DFT results

Compound; Space group; Theory; States at Fermi level with spin-orbit coupling [per eV per atom]
CeRhPbH2; P63/mmc; r2SCAN; 0.61
La4AuGa; P21/m, monoclinic; r2SCAN; 0.95